First-principles data

With LC-ωPBE-D3(BJ)/SMD//B3LYP-D4 with no outer waters, we obtain for the aqueous conversion of [Sr(C4H4O6)(OH)(H2O)5]⁻ (distorted pentagonal bipyramidal, singlet, ligand bound by 1 carboxyl O, protonated at alcohol O ×2) to [Sr(C4H4O6)(OH)(H2O)3]⁻ (capped trigonal prismatic, singlet, ligand bound by 2 alcohol OH and 1 carboxyl O, protonated at coordinated alcohol O ×2) (balanced by liquid water; ligand, in any protonation state: L-tartrate) (remark: not checked against measurements) a standard ΔG at 25 °C of -7.0 kJ/mol.

Calculations on Be on Si's site at the 90° Shockley partial in Si (space group Fd-3m) (Burgers vector 1/6⟨112⟩, line along ⟨110⟩, glide plane (111), core structure: glide set, with the double-period reconstruction, one defect per 15.4 Å of line) with r²SCAN yield a d_NN(Be) at the dislocation core, q = -1 of 2.25 angstrom, a net atomic charge of Be at the dislocation core from Löwdin population analysis, charge state -1 of 1.34 e, a local magnetic moment of Be at the dislocation core, charge state -1 (Hirshfeld partitioning) of 0.12 μ_B, a core-centre distance of the minimum-energy site, charge -1 of 0.9 angstrom and an excess Voronoi volume of its most stable site in the clean dislocation core, for charge state -1 of 2.3 %.

With BEEF-vdW on rev-vdW-DF2 geometries, we obtain for an ordered monolayer of the phosphonic acid C6H6F9O3P (R-PO(OH)2 → RPO3H* + ½ H2, R = 1H,1H,2H,2H-perfluorohexyl) on pristine Al(111) (3.63 molecules/nm², 1 per cell) (remark: not checked against measurements; a thicker slab binds a little more weakly) an average reaction energy per adsorbate (uncoated surface and gas as reference, negative = favourable) of -2.76 eV.

With scalar-relativistic r²SCAN, we obtain for an isolated system of one neutral osmium atom and one neutral iridium atom (head-on impact, CM-frame energies, lowest electronic state obtained) (remark: not checked against measurements) a r_min at 300 eV of 1.000 angstrom, a r_min at 1000 eV of 0.771 angstrom and a r_min at 3000 eV of 0.585 angstrom.